Calculations on a neutral interstitial hydrogen atom in PdF5 [C2/c] (36-atom host supercell, Pd-rich regime) with HSE06+D3(BJ) (remark: doubtful: it includes the strain energy of another functional's geometry) yield a defect formation energy of -4.3 eV.